Computed values

Crystal; Case; Functional; Remark; Result
low-density amorphous InGaZnO4 (5.53 g/cm³); "O atom (bonded to 1 In, 1 Ga and 1 Zn; to 1 In, 1 Ga and 2 Zn without the defect; 3.48 Å from the defect) at interstitial H (charge +1; as a hydroxyl; nearest metals Ga at 2.5 Å, In at 2.7 Å, In at 2.7 Å, In at 2.8 Å and Zn at 3.1 Å)"; r²SCAN; "not checked against measurements; a learned potential made the glass; without the cell's charged background, about 0.2 eV higher per unit of positive charge; with the core hole its sign may differ"; "O 1s XPS binding energy shift (initial-state approximation) referenced to the mean of all O sites in the defect-free film -0.34 eV; initial-state ΔBE(O 1s) vs. the same atom without the defect -0.27 eV"
w-GaN:Y with Y at 33.3% of cation sites; (0001) thin film, in-plane biaxial strain -3%, one Ga32Y16N48 quasirandom supercell, homogeneous ferroelectric switching along the path through the planar h-BN-like configuration; GGA-PBEsol; not checked against measurements; "switching barrier E_b 410.0 meV per formula unit; energy of the polarization-reversed state with respect to the starting state, for a fixed dopant arrangement 2.6 meV per formula unit"
amorphous phase of In-Ga-Zn-O with 4:1:1 cation stoichiometry; O atom (bonded to 3 In and 1 Ga at 2.18 to 2.21 Å), defect-free, melt-quenched sample 1; LAK on r2SCAN geometries; "such values missed their lab check; a learned potential made the glass"; C_Q(¹⁷O) 2.75 MHz
amorphous In-Ga-Zn oxide (In:Ga:Zn = 1:2:1); "In atom (bonded to 5 O; 2.49 Å from the defect) at interstitial H (charge +1; as a hydroxyl; nearest metals In at 2.5 Å, Ga at 2.5 Å, In at 2.6 Å, Ga at 3.0 Å and Ga at 3.0 Å)"; r²SCAN; "such values missed their lab check, which had only other elements; a learned potential made the glass; includes a lasting rearrangement of the glass"; "¹¹⁵In quadrupolar coupling constant C_Q -212 MHz; EFG asymmetry parameter η 0.84"